compound; symmetry; case; theory; remark; result
CoGeO3; C2/c; (010) surface, ending in 2 O over Co, from the bulk band edges; r2SCAN+U; -; electron affinity 4.19 eV
Ba3P2O; Pbam; (110) surface, ending in Ba over Ba and P, from the bulk band edges; r2SCAN+rVV10; -; electron affinity 1.12 eV
4H-SiC; -; migration of the germanium interstitial, q = 0; HSE06; this method missed its lab check; migration barrier (within the (0 0 1) plane) 1.98 eV
MnRuRhSb; F-43m; Rh and Ru on each other's sites, charge: 0; r2SCAN; -; energy to exchange two nearby atoms -0.02 eV
(100)-oriented AgCu4Dy surface; No. 216; terminated by Ag over 2 Cu; r2SCAN; -; work function 4.26 eV
(001)-oriented SnAlZn2Rh4 surface; No. 123; terminated by half a layer of ZnSn over 2 Rh; r2SCAN; -; "outer atoms move out from slab middle (Zn) -0.26 Å; outer atoms move out from slab middle (Sn) -0.10 Å"
Sb4Se3S3; No. 26; selenium on the antimony site, site 2b at 0.5 0.21 0.62; r2SCAN+rVV10 with HSE06 band edges; -; "zero phonon line (electron capture at charge 0) 0.84 eV; relaxation energy (electron capture at charge 0) 0.60 eV; mean phonon energy (electron capture at charge 0) 12 meV; lower bound on the Huang Rhys factor (electron capture at charge 0) 50.4; classical barrier to nonradiative capture (electron capture at charge 0) 0.02 eV"
monoclinic Ga2O3; -; indium-gallium pair (In_Ga–Ga_i); HSE06; -; "binding energy (positive if they attract) (In_Ga(0) + Ga_i(+3) → In_Ga–Ga_i(+3)) 0.17 eV; binding energy (positive if they attract) (In_Ga(0) + Ga_i(+1) → In_Ga–Ga_i(+1)) 0.23 eV"
(101)-oriented HgAg2GeS4 surface; No. 121; terminated by half a layer of Hg over S, from the bulk band edges; HSE06; -; ionization energy 5.99 eV
rock-salt BaTe; Fm-3m; F on Te's site, in the growth that favours it most; r2SCAN+rVV10 with HSE06 band edges; -; "formation energy with Fermi level at valence band top (charge +1) -0.99 eV; formation energy with Fermi level at valence band top (charge 0) 1.27 eV"
2H-WSe2; -; nickel interstitial, in the growth that favours it most; r2SCAN+rVV10 with HSE06 band edges; further charges may be stable; "formation energy with Fermi level at valence band top (charge +2) 1.39 eV; formation energy with Fermi level at valence band top (charge +1) 0.95 eV; formation energy with Fermi level at valence band top (charge 0) 1.11 eV"
Zn7MgSe8; No. 216; magnesium-site titanium; HSE06; further charges may be stable; emission width at 300 K (hole capture at charge 0) 0.30 eV